Simulation summary

Q: What does MACE-MPA-0 (machine-learned potential) give for HfO₆SiZr (P3m1)?
A: The min. optical phonon freq. at Γ (imag. as negative) is -280.5 cm-1.

Q: What does rVV10 give for C₄H₅N₃Se (P1̄) (under an applied pressure of 1.5 GPa) (remark: doubtful: the cell isn't fully relaxed)?
A: The min. optical phonon freq. at Γ (imag. as negative) is 41.00 cm-1.

Task: estimate the DFT-HSE06 result for α-Mg2V2O7 (P21/c).
Answer: min. optical phonon freq. at Γ (imag. as negative) 118.7 cm-1

Task: estimate the MACE-MPA-0 (machine-learned potential) result for Cr₅Te₄ (I4/m).
Answer: min. optical phonon freq. at Γ (imag. as negative) 71.56 cm-1

Task: estimate the DFT-HSE06 result for MoTaV₄ (Cmmm).
Answer: min. optical phonon freq. at Γ (imag. as negative) 134.4 cm-1

Task: estimate the DFT-HSE06 result for AlCo₄Nb (F4̄3m).
Answer: min. optical phonon freq. at Γ (imag. as negative) -35.59 cm-1

Task: estimate the MACE-MPA-0 (machine-learned potential) result for BiInO₂ (C2/c).
Answer: min. optical phonon freq. at Γ (imag. as negative) -35.04 cm-1

Q: What does MACE-MPA-0 (machine-learned potential) give for Cs₂LaO₆Ru (Fm3̄m)?
A: The min. optical phonon freq. at Γ (imag. as negative) is 87.32 cm-1.

Q: What does SevenNet-0 (machine-learned potential) give for Co₁₃Rh₃ (Cmm2)?
A: The min. optical phonon freq. at Γ (imag. as negative) is 64.26 cm-1.

Q: What does PET-OMat-S (machine-learned potential) give for Cu₃Nb₂Ru (P6₃/mmc)?
A: The min. optical phonon freq. at Γ (imag. as negative) is 72.59 cm-1.

Q: What does HSE06+D3(BJ) give for C₁₀H₈N₂S (P1̄) (under an applied pressure of 1.5 GPa)?
A: The min. optical phonon freq. at Γ (imag. as negative) is 67.82 cm-1.

Q: What does rVV10 give for Sb₄Se₇Si (P3̄m1)?
A: The min. optical phonon freq. at Γ (imag. as negative) is -68.71 cm-1.

Task: estimate the PET-OMat-S (machine-learned potential) result for Ca2CdAsSb (Cmc21).
Answer: min. optical phonon freq. at Γ (imag. as negative) 49.04 cm-1

Q: What does MACE-MPA-0 (machine-learned potential) give for Ba4Hf3O10 (I4/mmm)?
A: The min. optical phonon freq. at Γ (imag. as negative) is 50.36 cm-1.

Q: What does rVV10 give for C₂₂H₈S₆ (P1̄) (under an applied pressure of 0.5 GPa) (remark: doubtful: the cell isn't fully relaxed)?
A: The min. optical phonon freq. at Γ (imag. as negative) is 29.17 cm-1.

Q: What does DFT-PBEsol give for Ca₂Se₄Si (Cmmm)?
A: The min. optical phonon freq. at Γ (imag. as negative) is 65.30 cm-1, the reflectance (589 nm) is 24.29 %, the refractive index at 589 nm is 2.902, the Im(ñ) at 589 nm is 0.327, the refractive index at 193 nm is 1.908 and the Im(ñ) at 193 nm is 2.366.

Task: estimate the SevenNet-0 (machine-learned potential) result for Ir5NiCu4 (P3m1).
Answer: min. optical phonon freq. at Γ (imag. as negative) 24.40 cm-1

Q: What does MACE-MPA-0 (machine-learned potential) give for BiGaO₂S (P4mm)?
A: The min. optical phonon freq. at Γ (imag. as negative) is 98.40 cm-1.

Task: estimate the r²SCAN+D3(BJ) result for C₄H₁₂F₄O₂Se₂Sn₂ (P1̄).
Answer: min. optical phonon freq. at Γ (imag. as negative) 49.89 cm-1

Q: What does MACE-MPA-0 (machine-learned potential) give for As₃Fe₁₀Mg₂P (C2) (remark: doubtful: it relaxed to a cell whose proportions differ from the given one's by over 8%)?
A: The min. optical phonon freq. at Γ (imag. as negative) is 36.18 cm-1.

Task: estimate the rVV10 result for C₂₂H₁₉NOSe (P1) (under an applied pressure of 1 GPa).
Answer: min. optical phonon freq. at Γ (imag. as negative) 44.77 cm-1

Task: estimate the SevenNet-0+D3(BJ) (machine-learned potential) result for NbO₅V (P4/nmm) (remark: doubtful: it relaxed to a cell whose proportions differ from the given one's by over 8%).
Answer: min. optical phonon freq. at Γ (imag. as negative) -48.31 cm-1

Task: estimate the DFT-r2SCAN result for U2IrC2 (I4/mmm) (remark: doubtful).
Answer: min. optical phonon freq. at Γ (imag. as negative) 98.43 cm-1

Q: What does DFT (LDA) give for IrSc₂Zn (Fm3̄m)?
A: The min. optical phonon freq. at Γ (imag. as negative) is 113.7 cm-1.